First-principles data

otherwise clean (2×4)-reconstructed (001) surface of InP with mixed dimers, reaction H* → H(g) (desorption of a radical) at a surface In atom, a neighbouring P bears nothing, 2.77 nm² cell | r2SCAN+rVV10 (remark: not checked against measurements) | desorption energy: 1.53 eV
TiN (space group Fm-3m), Cl on N's site at the top of the slip by 1/2[1-10] on (110) | r²SCAN | net atomic charge of Cl from Bader analysis, site nearest the fault plane: -0.89 e | shortest interatomic distance from Cl at the site adjacent to the fault plane (closest site): 2.25 angstrom | net atomic charge of Cl from Bader analysis, far from the fault: -0.87 e | dNN(Cl) far from the fault: 2.346 angstrom | ΔV_rel at a site remote from the fault plane: 12.0 Å³
gas-phase ion-pair formation e⁻ + Ti(NH2)3(NMe2) → Ti(NH2)2(NMe2)⁺ + NH2⁻ + e⁻ | PBE0-D3(BJ)//ωB97X-D3(BJ) (remark: not checked against measurements) | thermochemical threshold at 0 K: 9.06 eV
amorphous In-Ga-Zn oxide (In:Ga:Zn = 1:4:1), In atom (with a share of the trapped electrons; neighbours O at 2.11, 2.22, 2.22, 2.37 and 2.39 Å; nearest metal Ga at 2.77 Å; 1.86 Å from the defect) at an O vacancy holding one H (charge -1; as H on metal; the missing O was bonded to 1 In and 2 Ga; nearest metals Ga at 1.4 Å, In at 1.9 Å, Ga at 2.1 Å, In at 3.4 Å and Ga at 3.5 Å) | r²SCAN (remark: not checked against measurements; a learned potential made the glass; metals trap two of the electrons, and in HSE06 such forms are almost never as stable as charge +1; without the cell's charged background, about 0.2 eV higher per unit of positive charge; with the core hole its sign may differ) | ΔEB(In 1s, initial state) with respect to the pristine-film In average: -0.27 eV | initial-state contribution to the In 1s binding energy shift, referenced to the same atom with no defect present: 0.04 eV
CaAuIn (space group #62), r2SCAN structure, axes b < a < c | LAK + Boltzmann transport with a constant mean free path (remark: not checked against measurements) | transverse orbital magnetoresistance ratio averaged over three axes for field times mean free path of 100 T nm: 2.3 % | transverse orbital magnetoresistance ratio averaged over three axes for field times mean free path of 1000 T nm: 50 % | orbital contribution to the longitudinal magnetoresistance at Bλ = 100 T nm, averaged over x, y and z: 1.0 % | orbital contribution to the longitudinal magnetoresistance at Bλ = 1000 T nm, averaged over x, y and z: 18 %
H₂/Co(0001) | optB88-vdW//rev-vdW-DF2 (remark: the same calculation in rev-vdW-DF2 missed its lab check on binding energies) | adsorption free energy in the harmonic approximation at 200 °C and 10 Pa: 0.72 eV | adsorption free energy in the harmonic approximation at 300 °C and 10 Pa: 0.91 eV | adsorption free energy in the harmonic approximation at 400 °C and 10 Pa: 1.10 eV
aqueous-phase Si–Si bond scission in the Si(SiH₃)F₂-SiH₃ cluster model of Si through acid hydrolysis by H₃O⁺, 3 further explicit waters, etchant at 1 mol/L, direct path with no adduct | DLPNO-CCSD(T)/CBS//B3LYP-D4 plus ωB97M-V/SMD solvation (remark: this method missed its lab check; the change with temperature is unreliable; probably too high, as the hydronium must stay beside the bond) | log₁₀(k_TST/s⁻¹) per bond (80 °C, [etchant] = 1 M): -13.1 | log₁₀(k_TST/s⁻¹) per bond (160 °C, [etchant] = 1 M): -10.1
non-crystalline Al₂O₃ with 7.2 surface OH groups per square nanometer, butylsilane adsorbed, 1.11 nm² cell | transition-state theory on r2SCAN+rVV10 (remark: not checked against measurements; includes a surface proton's move; one patch of a glass that a learned potential made; the slab has a lower form) | kB T² d ln k_des/dT for molecular desorption at 250 °C: 0.66 eV | log10(ν_des / s⁻¹) for desorption of the intact molecule at 250 °C: 17.6 | log10 k_des (k_des in s⁻¹) for desorption of the intact molecule at 150 °C: 9.7 | log10 k_des (k_des in s⁻¹) for desorption of the intact molecule at 250 °C: 11.2 | log10 k_des (k_des in s⁻¹) for desorption of the intact molecule at 350 °C: 12.2 | log10 k_des (k_des in s⁻¹) for desorption of the intact molecule at 450 °C: 12.9
amorphous oxide with a metal composition of In:Ga:Zn = 1:3:6, O atom (neighbours Ga at 1.84 Å (which has 4 O), Ga at 1.90 Å (4 O), Zn at 2.12 Å (4 O)), defect-free, quenched sample 2 | LAK ΔSCF on r2SCAN geometries (remark: not checked against measurements; a learned potential made the glass) | core-electron binding energy shift ΔCEBE of O 1s from the O mean in the defect-free film: 0.38 eV
gas-phase dissociative electron attachment e⁻ + SiMeCl2 → SiCl2 + CH3⁻ | r2SCAN-D4//ωB97X-D3(BJ) (remark: not checked against measurements) | thermochemical threshold at 0 K: 2.26 eV
amorphous oxide with a metal composition of In:Ga:Zn = 1:1:2, O atom (bonded to 2 In and 1 Zn; 2.58 Å from the defect) at an O vacancy holding two H (charge 0; as two H on metals; the missing O was bonded to 2 In and 2 Zn; nearest metals Zn at 1.8 Å, In at 2.2 Å, In at 2.4 Å, Zn at 3.0 Å and Ga at 3.4 Å) | r²SCAN (remark: such values missed their lab check; a learned potential made the glass) | NQCC C_Q for ¹⁷O: 4.83 MHz | electric field gradient asymmetry parameter: 0.50
methyl-terminated amorphous SiO₂ with residual OH (2.8 Si-CH₃ and 1.4 OH per nm²), a model of SiOCH, reaction O-H* + Ru(EtCp)(dmpd) → O-Ru(dmpd)* + EtCpH (Ru(EtCp)(dmpd) = (2,4-dimethylpentadienyl)(ethylcyclopentadienyl)ruthenium), 1.45 nm² cell, gas at 10 Pa | transition-state theory on ωB97M-V//r2SCAN+rVV10 (remark: r2SCAN+rVV10 missed its lab check on sticking probabilities; one patch of a glass that a learned potential made; the slab may have a lower form; with estimated vibrations) | log10 of the rate constant from the adsorbed state in s⁻¹ at 250 °C: -7.4
Ir(PF₃)₃/IrSi(011), Si-terminated, axes b < a < c | r2SCAN+rVV10//rev-vdW-DF2 (remark: the same calculation in rev-vdW-DF2 missed its lab check) | E_f (vs. Ir(s), HF(g), PH₃(g), H₂(g)): -9.02 eV
polar orthorhombic (Pca21) ZrO2 with Ti on 12.5% of the cation sites, (001) film at -2% biaxial strain, one quasi-random Zr28Ti4O64 cell | PBEsol (remark: not checked against measurements) | a: 5.136 angstrom | lattice constant b: 4.907 angstrom | c lattice parameter: 5.103 angstrom
gaseous InH2(OMe), name: dihydrido(methoxo)indium | ωB97X-D3(BJ) | zero-point vibrational energy: 1.457 eV | smallest harmonic wavenumber: 95 1/cm | highest harmonic vibrational frequency: 3067 1/cm
ZrO₂ in the tetragonal P42/nmc structure with Zn replacing 9.38% of the cations, charge-balanced by vacancies on 4.69% of the O sites, stress-free, one quasi-random Zr29Zn3O61 cell | r²SCAN (remark: the same calculation in r2SCAN+rVV10 missed its lab check; the tetragonal cell is distorted, and is tetragonal only on average) | mean static relative permittivity at constant strain: 28.7 | minimum principal static dielectric constant (clamped, constant strain): 25.7 | middle eigenvalue of the static dielectric tensor at fixed strain: 28.2 | largest principal static εr at constant strain: 32.1
B segregated at the fcc Rh Σ5 (210)[001] symmetric tilt GB, interstitial, 3.1 solute atoms per nm² | PBEsol + Landauer transport (remark: the same calculation in r2SCAN missed its lab check on pure metals' clean boundaries; may not be converged) | ΔRA relative to the clean boundary: 0.037 fΩ m² | resistance-area product: 0.355 fΩ m² | average probability of electron reflection: 45.4 % | Landauer G/A: 1.280 ×10¹⁵ S/m²
the gas-phase ion-pair formation e⁻ + SbO2Br → SbOBr⁺ + O⁻ + e⁻ | PBE0-D3(BJ)//ωB97X-D3(BJ) (remark: not checked against measurements) | thermochemical threshold at 0 K: 10.41 eV
polar orthorhombic (Pca21) Hf₀.₅Zr₀.₅O₂ with Ce on 6.25% of the cation sites, (111) film at 0% biaxial strain, one quasi-random Hf15Zr15Ce2O64 cell, uniform polarization reversal with oxygen crossing the cation planes, through Pbcm | r2SCAN+rVV10 (remark: this method missed its lab check; real films switch at far lower fields) | ideal coercive field from the steepest point of the switching energy profile, forward: 15.3 MV/cm | homogeneous-switching coercive field from the path's steepest slope, backward: 15.5 MV/cm
wurtzite-type AlN(0001) layer contacted on both sides by grounded TiN(110) electrodes, 8 cation planes thick, rock-salt TiN strained to fit the film, abrupt single-domain model | spin-polarized r2SCAN+rVV10 on geometries relaxed without spin (remark: the same calculation in HSE06 missed its lab check; the electrode is strained by up to 6.0%) | electron Schottky barrier height with polarization pointing away from the interface: 3.55 eV | electron barrier Φe at the interface with positive bound polarization charge: 2.00 eV | Schottky barrier for holes ΦBp (P away from the contact): 1.34 eV | hole Schottky barrier height with polarization pointing toward the interface: 2.88 eV
P substituting for Sc at the coincidence interface of Al₃Sc(111) with Ti-terminated TiN(111), one solute atom per 0.87 nm², matched at 1:4 surface cells, rotated by 0°, TiN strained by -3.4% and -3.4% | r²SCAN (remark: not checked against measurements; an idealized interface, with no sites tried inside the TiN; the conductor would break within itself first) | free-surface segregation energy from a substitutional site in bulk Al₃Sc (negative if bound), solute on the Al₃Sc fracture surface: -1.15 eV
LaAlO₃ (perovskite), (110) film at -2% biaxial strain, space group Imma, pseudocubic axes a ≤ b, single domain at 0 K and fixed strain | PBEsol (remark: not checked against measurements) | smallest eigenvalue of the static dielectric tensor: 22.3 | second-largest eigenvalue of the total (electronic + ionic) dielectric tensor: 24.1 | largest eigenvalue of the static dielectric tensor: 24.1
ScAl₇N₈ (space group #8), La_Al defect, an ordered alloy, on the 2a site with 4 N neighbours at a mean 1.91 Å | r²SCAN | nearest-neighbour La–N distance, charge state +1: 2.27 angstrom | La displacement from the ideal lattice site, charge state +1: 0.18 angstrom | nearest-neighbour La–N distance, charge state 0: 2.30 angstrom | La displacement from the ideal lattice site, charge state 0: 0.02 angstrom | nearest-neighbour La–N distance, charge state -1: 2.29 angstrom | La displacement from the ideal lattice site, charge state -1: 0.15 angstrom
CuAu-ordered GaAlAs₂, Sc_Ga defect, an ordered alloy, in the growth that favours it most, with chemical potentials relative to the elements of -3.19 eV for Sc and -0.9 eV for Ga | r2SCAN with HSE06 band edges (remark: not checked against measurements) | defect formation energy at the valence band maximum (q = 0): 1.50 eV | E_form (EF at midgap): 1.50 eV